Computed values

1. pristine Ni(111), ordered monolayer of the thiol C10H5F17S (R-SH → RS* + ½ H2, R = 1H,1H,2H,2H-perfluorodecyl), 1-molecule cell, 3.21 molecules/nm²: r2SCAN+rVV10 on rev-vdW-DF2 geometries (remark: not checked against measurements; uncertain by about 0.2 μB) adsorption-induced change in the spin magnetic moment of the ferromagnetic slab -0.2 μB per molecule
2. bare Co(0001), ordered monolayer of the alkyne C12H5F17 (R-C≡CH → RCC* + ½ H2, R = 1H,1H,2H,2H-perfluorodecyl), 2.72 molecules per nm², 1 per cell: rev-vdW-DF2 (remark: not checked against measurements; uncertain by about 0.2 μB) adsorption-induced change in the spin magnetic moment of the ferromagnetic slab -1.8 μB per molecule